DFT results

formula  space group  system  functional  remark  formation energy [eV atom⁻¹]  experimental value
TlAuI$_6$  #12  -  LDA  doubtful: it relaxed to a cell whose proportions differ from the given one's by over 8%  -0.60  -
iridium(III) bromide  #12  -  HSE06  doubtful: it includes the strain energy of another functional's geometry  -0.54  formation enthalpy = -33.1 kcal/mol, or -0.359 eV/atom (298 K)
TiSn3S3Se5  Pm  sheet, 1 layer  rVV10  -  -0.45  -
WV$_3$Se$_8$  #8  isolated sheet, number of layers: 1  rVV10  -  -0.49  -
CaCdI$_4$  #12  isolated sheet, number of layers: 1  PET-OMAD-S+D3(BJ) (machine-learned potential)  -  -1.31  -
La$_2$Zn$_6$SiGe  #38  -  WC  -  -0.47  -
ordered Sn$_{0.25}$Si$_{0.75}$O$_2$  #156  -  HSE06  -  -2.49  -
Ru2Co3Ni2  Cm  -  r2SCAN  doubtful  0.13  -
ZrCoPt$_2$  #139  -  r2SCAN-L  doubtful: it includes the strain energy of another functional's geometry  -0.73  -
Hg$_2$Zn$_2$S$_2$TeSe  #8  -  vdW-DF-C09  -  -0.38  -
calcium orthogermanate  #70  -  HSE06  -  -2.62  -
LaFe$_2$Si  #160  -  PET-OMat-S (machine-learned potential)  -  -0.37  -
Sc$_4$Ir$_3$RhPt$_4$Zn$_4$  #215  -  OFR2  doubtful: it includes the strain energy of another functional's geometry  -0.80  -
Hf$_3$TaS$_2$Se$_6$  #10  isolated sheet, number of layers: 1  r2SCAN+D3(BJ)  -  -1.36  -
LaAgMoWO$_8$  #82  -  HSE06  -  -2.27  -
WRuNi$_2$  #139  -  optPBE-vdW  doubtful: it includes the strain energy of another functional's geometry  -0.01  -
Fr2ZnCdSbAs  Cm  -  PBEsol  -  -0.31  -
In$_7$GaSe$_5$S$_3$  #6  -  r2SCAN+D3(BJ)  -  -0.70  -
Ba$_4$In$_3$GaBi$_4$  #156  -  PBEsol  -  -0.63  -
Ba2LaAu  P4mm  -  r2SCAN  -  -0.37  -
MnFe2PdNi2  P4mm  -  HSE06  doubtful: it includes the strain energy of another functional's geometry  -0.22  -
Cs$_2$PbZn$_2$S$_4$  #12  -  SG4  doubtful: it includes the strain energy of another functional's geometry  -0.84  -
ZnPb3Se4  Pm-3m  -  HSE06  -  -0.47  -
Cu$_2$CdSiS$_4$  #121  -  WC  doubtful: it includes the strain energy of another functional's geometry  -0.54  -